{"formula": "YSc₂AlN₄", "sg": "No. 25", "xc": "HSE06", "calculated E_gap [eV]": 1.39}
{"formula": "GaAl₆P₇", "sg": "No. 8", "xc": "WC", "calculated E_gap [eV]": 1.46}
{"formula": "ScBiAl₂O₆", "sg": "No. 146", "case": "(0001) in-plane biaxial strain of +2%", "xc": "HSE06", "calculated E_gap [eV]": 4.12}
{"formula": "ordered Cd₀.₂₅Mg₀.₂₅Hg₀.₅S₀.₂₅Te₀.₇₅", "sg": "No. 6", "xc": "SCAN", "calculated E_gap [eV]": 0.15}
{"formula": "YAl₂N₃", "sg": "No. 8", "xc": "r2SCAN", "calculated E_gap [eV]": 2.87}
{"formula": "WSeTe", "case": "sheet, +2% biaxial strain in its plane", "xc": "HSE06@PBE", "calculated E_gap [eV]": 1.55}
{"formula": "ordered Hf₀.₅Zr₀.₅O₂", "sg": "No. 115", "case": "(100) in-plane biaxial strain of +2.4%", "xc": "HSE06@PBE", "calculated E_gap [eV]": 6.25}
{"formula": "AgPbN", "sg": "No. 186", "xc": "PBEsol", "calculated E_gap [eV]": 0.00}
{"formula": "Ga₃N₂As", "sg": "No. 156", "case": "(0001) in-plane biaxial strain of -0.5%", "xc": "LDA", "calculated E_gap [eV]": 0.00}
{"formula": "Al₃PAsSb", "sg": "No. 156", "xc": "PBE0@PBE", "calculated E_gap [eV]": 1.86}
{"formula": "NbTiS4", "sg": "Pmn21", "xc": "r2SCAN", "calculated E_gap [eV]": 0.00}
{"formula": "rock-salt MgS", "sg": "Fm-3m", "case": "+2% biaxial strain in the (001) plane", "xc": "GW (G₀W₀@PBEsol)", "calculated E_gap [eV]": 4.00}
{"formula": "Mg4SeTe3", "sg": "P-4m2", "case": "+0.75% biaxial strain in the (100) plane", "xc": "revPBE", "calculated E_gap [eV]": 2.28}
{"formula": "ordered In₀.₇₅Ga₀.₁₂₅Al₀.₁₂₅N", "sg": "No. 6", "case": "external pressure of 9 GPa", "xc": "GLLB-SC", "calculated E_gap [eV]": 0.87}
{"formula": "HfS₂", "case": "two-dimensional crystal", "xc": "PBE+SOC", "calculated E_gap [eV]": 1.05}
{"formula": "La3AlC", "sg": "Pm-3m", "case": "+1.5% biaxial strain in the (001) plane", "xc": "PBE+D3(BJ)", "calculated E_gap [eV]": 0.00}